Within r2SCAN meta-GGA, Pd₃Sc₄ in R3̄m, No. 166 is found to have a real part ε1 of the complex permittivity for 633 nm light of -5.0 and an imaginary part of the relative permittivity at 633 nm of 12.
Within r2SCAN meta-GGA, La2NiAg3 in Pmm2 is found to have a first-neighbor distance r(Ni–Ag) of 2.61 angstrom, a first-neighbor distance r(Ag–Ag) of 2.71 angstrom, a first-neighbor distance r(La–Ni) of 2.93 angstrom and a first-neighbor distance r(La–Ag) of 3.08 angstrom.
Within r2SCAN meta-GGA, In₃Ni₂Y in Cmcm, No. 63 is found to have an interband part of Im ε(ω) at a photon energy of 0.5 eV of 42, an interband part of Im ε(ω) at a photon energy of 0.75 eV of 41, an interband part of Im ε(ω) at a photon energy of 1 eV of 45, an interband part of Im ε(ω) at a photon energy of 1.25 eV of 35, an interband part of Im ε(ω) at a photon energy of 1.5 eV of 28 and an interband part of Im ε(ω) at a photon energy of 2 eV of 17.
Within r²SCAN+rVV10, AuPuTe₃Tl in Cmcm, No. 63 is found to have a 5f orbital population per Pu atom (occupied states) of 5.3, a VBM-referenced center of mass of the occupied Pu 5f partial DOS of -1.32 eV, a 5s orbital population per Te atom (occupied states) of 1.7, a VBM-referenced center of mass of the occupied Te 5s partial DOS of -10.90 eV, a 5p orbital population per Te atom (occupied states) of 4.2 and a VBM-referenced center of mass of the occupied Te 5p partial DOS of -2.29 eV.
Within r2SCAN meta-GGA, BaCd₂O₈P₂ in R3̄, No. 148 is found to have a splitting of the top two valence bands of 0.00 eV.
Within r2SCAN meta-GGA, Rh2IrIn4 in R-3m is found to have a 5p orbital population per In atom (occupied states) of 2.0 and a mean energy of the filled indium 5p states measured from the Fermi level of -3.67 eV.
Within r2SCAN meta-GGA, Mo2Pd4Pt3 in P-1 is found to have a R(450 nm) of 70 %, a R(550 nm) of 69 %, a R(633 nm) of 69 % and a R(650 nm) of 68 %.
Ba3InRu2O9 in P63/mmc was studied in r²SCAN shifted to the HSE06 gap, where its theoretical E_onset − Eg equals 0.25 eV, its direct optical absorption onset E_onset at 10 μm⁻¹ equals 1.86 eV, its α_direct at λ = 589 nm equals 4.7 per μm and its η_max of an ideal 0.5 μm thick solar cell (direct transitions only) equals 24.4 %.